Simulation summary

We ran rev-vdW-DF2 on N adsorbed on the Ir(111) surface with 1.9 preadsorbed EtCp ligands per nm² (1.61 nm² cell) and found that its shortest adsorbate-to-substrate N–Ir bond distance is 1.96 Å.